DFT results

Compound	Space group	Theory	Remark	Enthalpy of formation [eV/atom]
Ca2Fe2Ge2C	C2/m	DFT-LDA	doubtful: it includes the strain energy of another functional's geometry	-0.50
BaCdAsF	P4/nmm, No. 129	r2SCAN meta-GGA	-	-2.10
NiAgAl2	Fm-3m	RPA@PBEsol	doubtful: it includes the strain energy of another functional's geometry	-0.25
Ti₂FeIr₂PdTl₂	P4̄m2, No. 115	DFT (PBEsol)	-	-0.20